DFT results

PBE+D3(BJ) predicts that a nanosheet of GeAsSe in Pnna (1-layer-thick film) has an electron affinity (EA) of 3.7 eV.
GGA-PBE predicts that CdHgAsI (11-20) in R3m (4.6 Å thick layer) has an electron affinity (EA) of 3.6 eV.